DFT results

At the r2SCAN meta-GGA level, a Ga atom (bonded to 5 O; 3.45 Å from the defect) at an O vacancy holding one H (charge -1; as H on metal; the missing O was bonded to 2 Ga and 1 Zn; nearest metals In at 2.0 Å, In at 2.1 Å, In at 2.4 Å, Ga at 2.8 Å and Ga at 3.5 Å) in amorphous InGaZnO4 (remark: such values missed their lab check; a learned potential made the glass; it may ionize in a larger cell; metals trap two of the electrons, and in HSE06 such forms are almost never as stable as charge +1) shows a ⁷¹Ga quadrupole coupling constant (C_Q) of -13.4 MHz and a quadrupolar asymmetry parameter η<sub>Q</sub> of 0.40.
According to PBEsol on HSE06 geometries, a F–H defect pair (F<sub>i</sub>–H<sub>i</sub>) in alpha-quartz SiO<sub>2</sub> in P3<sub>2</sub>21 (charge -1, spin 1/2, about C1 symmetry, nucleus: Si with 4 O at 1.66 to 1.72 Å and 1 F at 1.70 Å, 2.18 Å from the atom with the most spin) (remark: this charge is never the stable one) has a Voronoi spin population of the atom of 0.004 electrons.